Simulation summary

crystal	symmetry	method	result
Sr2Rh4ZnAs3	P-4m2, No. 115	r²SCAN	NN Rh–As separation 2.44 Å; NN Rh–Zn separation 2.49 Å; NN Sr–Rh separation 3.25 Å
ScIr2Ga	P4/mmm, No. 123	r²SCAN	NN Ir–Ga separation 2.65 Å; NN Sc–Ir separation 2.75 Å